Simulation summary

According to r2SCAN, Pb3CdTe4 in P4/mmm has a ρ_calc of 7.752 g/cm^3 and a mean nearest-neighbour distance of 3.119 Å.